First-principles data

| Compound | Space group | Case | Theory | Remark | Photon energy at which absorption reaches 1 per μm [eV] |
|---|---|---|---|---|---|
| monoclinic Ga2Te5 | C2/m | - | an independent-particle absorption spectrum (r2SCAN+rVV10, shifted to HSE06's gap) | by direct transitions alone, 0.44 eV above the indirect gap | 1.25 |
| rhombohedral Al3ZnMnSb3Te2 | R3m | gap: HSE06, wavelength: 248, thickness: 500 | r2SCAN+rVV10 with independent particles and HSE06's gap, where absorption reaches 1 per μm | 0.51 eV above the gap | 2.10 |
| Ca2CuTaO6 | P21/c | - | r2SCAN+U with independent particles and r2SCAN+U's gap, where absorption reaches 1 per μm | - | 1.40 |
| monoclinic CuAgF5 | C2/c | gap: HSE06, wavelength: 193, thickness: 500 | r2SCAN with independent particles and HSE06's gap, where absorption reaches 1 per μm | by direct transitions alone, 0.10 eV above the indirect gap | 2.21 |
| monoclinic Mg3Te2Se2 | P21/c | gap: HSE06, wavelength: 589, thickness: 500 | r2SCAN with independent particles and HSE06's gap, where absorption reaches 1 per μm | by direct transitions alone, 0.33 eV above the indirect gap | 2.59 |
| monoclinic Ti2O3 | Cc | - | r2SCAN+U with independent particles and r2SCAN+U's gap, where absorption reaches 1 per μm | by direct transitions alone, 0.06 eV above the indirect gap | 1.13 |
| orthorhombic Ga5As5H5IBr4 | Pmn21 | - | r2SCAN+rVV10 with independent particles and HSE06's gap, where absorption reaches 1 per μm | - | 2.85 |
| rhombohedral SnZn3GeTe5 | R3m | - | r2SCAN with independent particles and HSE06's gap, where absorption reaches 1 per μm | by direct transitions alone, 0.14 eV above the indirect gap | 1.24 |